At the transition-state theory on ωB97M-V//r2SCAN+rVV10 level, the reaction O-[C3H9Si]* + HfCp(OMe)3 → O-Hf(C5H5)(OMe)2* + [C3H9Si]OMe (HfCp(OMe)3 = (cyclopentadienyl)trimethoxohafnium) at a full inhibitor layer of (dimethylamino)trimethylsilane (bound by SiMe3(NMe2) + H* → SiC3H9* + C2H7N; 2.5 per nm²) on a-HfO2 (6.7 OH/nm²) (surface cell area 1.19 nm², p = 10 Pa) (remark: not checked against measurements; from a constrained structure, not a true saddle; one patch of a glass that a learned potential made; the separated products may be too high; with estimated vibrations) shows a log10 of the net rate per site in s⁻¹, ignoring competing reactions (150 °C) of -8.9, a log10 of the net rate per site in s⁻¹, ignoring competing reactions (250 °C) of -8.6 and a log10 of the net rate per site in s⁻¹, ignoring competing reactions (350 °C) of -8.4. At the RPBE//r2SCAN+rVV10 level, the reaction C4H9S* → C4H8 + SH* at a full inhibitor layer of butanethiol (bound by BuSH → C4H9S* + ½ H2; 7.0 per nm²) on bare Rh(111) (0.99 nm² cell) (remark: r2SCAN+rVV10 missed its lab check on layers' densities and losses; a higher saddle may lie on the way; a lower path may exist; its electronic state is in doubt; r2SCAN+rVV10's magnetism here may be an artefact) shows an activation barrier of 2.33 eV. According to r2SCAN+rVV10, MoO2Cl2 adsorbed on a full inhibitor layer of benzaldehyde (bound by benzaldehyde → C7H5O* + ½ H2; 2.0 per nm²) on bare (110) face of molybdenum (supercell area of 1.54 nm²) has a shortest distance from the molecule's Mo to the surface's Mo of 2.86 Å. According to optB88-vdW//r2SCAN+rVV10, bis(diethylamino)silane adsorbed on a full inhibitor layer of butanethiol (bound by BuSH → C4H9S* + ½ H2; 6.1 per nm²) on bare (111) face of copper (supercell area of 1.48 nm²) (remark: not checked against measurements) has a molecular adsorption energy (negative if bound) of -0.71 eV. At the r2SCAN+rVV10 level, bis(cyclopentadienyl)cobalt adsorbed on a full inhibitor layer of bis(dimethylamino)dimethylsilane (bound by SiMe2(NMe2)2 → SiC6H17N2* + ½ H2; 1.9 per nm²), less one molecule per cell, on bare (0001) face of ruthenium (supercell area of 1.57 nm²) shows a shortest distance from the molecule's C to the surface's Ru of 2.23 Å, a height of the precursor's Co above the undisturbed layer's top heavy atom of -0.8 Å and a net Bader charge of the adsorbed molecule of -0.49 e. At the transition-state theory on r2SCAN+rVV10 level, tricarbonyl(cycloheptatriene)molybdenum adsorbed on monoclinic ZrO2(-111), hydroxylated (4.5 bridging OH per nm²) (surface cell area 1.33 nm², p = 10 Pa) (remark: not checked against measurements; a lower, reacted state exists; includes a rearrangement of the surface) shows a log10 of the equilibrium fractional coverage by the intact molecule, ignoring reactions (250 °C) of -4.6. At the transition-state theory on optB88-vdW//r2SCAN+rVV10 level, bis(ethylcyclopentadienyl)ruthenium adsorbed on a full inhibitor layer of imidazole (bound by imidazole → C3H3N2* + ½ H2; 3.9 per nm²) on TiN(100) (clean surface) (surface cell area 1.78 nm², p = 10 Pa) (remark: not checked against measurements; with estimated vibrations) shows a log10 of the equilibrium fractional coverage by the intact molecule, ignoring reactions (250 °C) of -4.3. At the transition-state theory on rev-vdW-DF2//r2SCAN+rVV10 level, bis(cyclopentadienyl)nickel adsorbed on a full inhibitor layer of (dimethylamino)trimethylsilane (bound by SiMe3(NMe2) + H* → SiC3H9* + C2H7N; 2.8 per nm²) on amorphous SiO2 with 4.1 OH per nm² (1.45 nm² cell, gas at 10 Pa) (remark: not checked against measurements; one patch of a glass that a learned potential made; the slab has a lower form; with estimated vibrations) shows a log10 of the equilibrium fractional coverage by the intact molecule, ignoring reactions (250 °C) of -8.4. At the transition-state theory on rev-vdW-DF2//r2SCAN+rVV10 level, the reaction WF6 → WF5* + F* at a full inhibitor layer of acetic acid (bound by AcOH → C2H3O2* + ½ H2; 7.4 per nm²) on bare (110) face of tungsten (surface cell area 1.48 nm², p = 10 Pa) (remark: not checked against measurements; from a constrained structure, not a true saddle; the adsorbed precursor is ionized, so this holds only at about one per cell; the inhibitors move aside, over an unknown barrier; the top may be a constrained point on the way into the layer; with estimated vibrations) shows a Arrhenius activation energy of the reaction from the adsorbed state (400 °C) of 3.20 eV, a log10 of the rate constant of the reaction from the adsorbed state in s⁻¹ (400 °C) of -12.6 and a log10 of the forward rate per site in s⁻¹, ignoring the reverse reaction (400 °C) of -18.5. According to HSE06-D3(BJ)//r2SCAN+rVV10, the reaction C2H5O* → C2H4 + OH* at a full inhibitor layer of ethanol (bound by EtOH + OH* → C2H5O* + H2O; 5.7 per nm²) on OH-terminated wz-CoO(0001), 5.7 bridge-bonded OH per nm², a model for cobalt's native oxide (supercell area of 1.40 nm²) (remark: r2SCAN+rVV10 missed its lab check on layers' densities and losses; the initial surface has a lower form; the reference surface relaxed to a lower form) has an activation barrier of 1.93 eV, a reaction energy (to the adsorbed products) of 0.53 eV and a reaction energy (to the separated products) of 1.14 eV. At the transition-state theory on r2SCAN+rVV10 level, the reaction N-H* + Rh(acac)3 → N-Rh(acac)2* + Hacac (Rh(acac)3 = tris(acetylacetonato)rhodium) on amorphous Si3N4 with 4.3 NH2 and 4.3 NH per nm² (2.33 nm² cell, gas at 10 Pa) (remark: this method missed its lab check on sticking probabilities; a lower path may exist; its edge-sharing tetrahedra may be unusually reactive; one patch of a glass that a learned potential made; the slab has a lower form) shows a log10 of the net rate per site in s⁻¹, ignoring competing reactions (150 °C) of -11.2, a log10 of the net rate per site in s⁻¹, ignoring competing reactions (250 °C) of -9.3, a log10 of the net rate per site in s⁻¹, ignoring competing reactions (350 °C) of -8.2 and a log10 of the net rate per site in s⁻¹, ignoring competing reactions (450 °C) of -7.5. According to optB88-vdW//r2SCAN+rVV10, tetrakis(tert-butoxo)hafnium adsorbed on fully H-covered 4H-SiC(0001) with one adatom on each top Si site (supercell area of 1.56 nm²) (remark: not checked against measurements; on the hexagonally stacked one of this polytype's two terraces) has a molecular adsorption energy (negative if bound) of -0.97 eV. At the transition-state theory on r2SCAN+rVV10 level, the reaction O-[C3H9Si]* + Ru(EtCp)2 → O-Ru(EtCp)* + [C3H9Si]EtCp (Ru(EtCp)2 = bis(ethylcyclopentadienyl)ruthenium) at a full inhibitor layer of (dimethylamino)trimethylsilane (bound by SiMe3(NMe2) + H* → SiC3H9* + C2H7N; 3.3 per nm²), less one molecule per cell, on Si0.5Ge0.5(100) whose mixed Si-Ge dimers bear OH on Si and H on Ge, on alternating sides of the row (surface cell area 1.22 nm², p = 10 Pa) (remark: not checked against measurements; from a constrained structure, not a true saddle; one random arrangement of the alloy; the final products' energy is unknown; with estimated vibrations) shows a log10 of the net rate per site in s⁻¹, ignoring competing reactions (150 °C) of -55.3, a log10 of the net rate per site in s⁻¹, ignoring competing reactions (250 °C) of -45.1 and a log10 of the net rate per site in s⁻¹, ignoring competing reactions (350 °C) of -38.2. According to transition-state theory on r2SCAN+rVV10, the reaction O-H* + MoF6 → O-MoF5* + HF at a full inhibitor layer of ethanol (bound by EtOH + OH* → C2H5O* + H2O; 5.4 per nm²) on a-Al2O3 (7.2 OH/nm²) (surface cell area 1.11 nm², p = 10 Pa) (remark: not checked against measurements; from a constrained structure, not a true saddle; one patch of a glass that a learned potential made; the slab has a lower form; with estimated vibrations) has a log10 of the prefactor of the reaction from the adsorbed state in s⁻¹ (400 °C) of 13.8. According to transition-state theory on HSE06-D3(BJ)//r2SCAN+rVV10, H2 adsorbed on Cu2O(100) with 5.6 bridging OH per nm² (a model of copper's native oxide), carrying the product of O-H* + Mo(NtBu)2(NMe2)2 → O-Mo(NtBu)2(NMe2)* + HNMe2 (supercell area of 1.43 nm²) (remark: not checked against measurements) has a log10 of the rate constant of molecular desorption in s⁻¹ (150 °C) of 12.8, a log10 of the rate constant of molecular desorption in s⁻¹ (250 °C) of 12.9, a log10 of the rate constant of molecular desorption in s⁻¹ (350 °C) of 12.9 and a log10 of the rate constant of molecular desorption in s⁻¹ (450 °C) of 12.9. At the optB88-vdW//r2SCAN+rVV10 level, MoCl5 adsorbed on a full inhibitor layer of pyridine (bound by pyridine → C5H4N* + ½ H2; 5.2 per nm²) on distorted cubic TaN(100), bare (supercell area of 1.54 nm²) (remark: not checked against measurements; the adsorbed precursor is ionized, so this holds only at about one per cell; the ideal slab's distortion is peculiar to this cell; the reference layer relaxed to a lower form) shows a molecular adsorption energy (negative if bound) of -2.31 eV.